Within RPBE//r2SCAN+rVV10, the reaction SiH2Cl* + H* → SiH2* + HCl(g) (elimination from an adsorbed fragment; the group's Cl leaves with the other site's H, and its Si atom bonds to that site) at an atom of a step's edge and a top atom bonded to it (C-SiH2Cl and Si-H) on otherwise H-terminated 4H-SiC(0001) with bilayer steps (2.62 nm² cell) (remark: not checked against measurements; the reference surface relaxed to a lower form) is found to have a forward activation energy of 2.46 eV.